Formula  Symmetry  Case  Functional  Remark  Result
Al₄Ti₂Sc  #139  neutral aluminum on the titanium site, pure-element reservoirs, 28-atom supercell  DFT (r2SCAN)  -  defect formation energy 0.51 eV
Mn₂LaBSi₂  #123  carbon atom occupying a boron lattice site, sublattice concentration 1/4  SevenNet-l3i5 (machine-learned potential)  -  substitution energy 0.27 eV
Ga₃N₂P  #8  sulfur atom occupying a nitrogen lattice site (site 3 of 4), sublattice concentration 1/12  hybrid DFT (HSE06)  -  calculated max. energy gap near EF 0.993 eV; calculated electronic gap between occupied and empty levels 0.000 eV
Al₆WTi  #12  neutral nitrogen interstitial, pure-element reservoirs, 24-atom supercell  DFT (PBEsol)  -  defect formation energy -0.12 eV
PtVSe₃Te  #6  two-dimensional (2D) nanosheet, thickness 1 layer  optB86b-vdW  doubtful  work function φ 5.06 eV
Al₆P₂As₃Sb  #25  neutral vacant aluminum site (site 2 of 6), pure-element reservoirs, 24-atom supercell  SevenNet-0 (machine-learned potential)  -  defect formation energy 3.16 eV
Zn₂CoMn  #139  -  DFT (r2SCAN)  -  total magnetic moment per atom 1.26 μB per atom
V4MoWNi2  Cmmm  -  DFT (r2SCAN)  -  density 9.472 g cm⁻³; average nearest-neighbor distance 2.576 Å; average nearest-neighbor distance around Mo (CN = 14) 2.750 Å; average nearest-neighbor distance around W (CN = 14) 2.748 Å
SnLiS₂ (101̄0) surface  #166  8.7 Å thick film  hybrid DFT (HSE06)  -  electron affinity χ 4.25 eV
Na₆AsBi  #187  -  PET-MAD-S 1.6 (machine-learned potential)  -  incompressibility 20 GPa
Hg3As2Cl2  P-1  Ge substituting for As, 1 in 10  r²SCAN+D3(BJ)  -  cell parameter a 4.281 Å; b-axis length 5.918 Å; cell length c 8.269 Å; ⟨d⟩ from the doped site to its 3 NNs 2.538 Å; change in average atomic volume -1.430 %
Nb₂TaSi₂ (100) surface  #127  13.4 Å thick film  SOGGA  -  work function φ 4.27 eV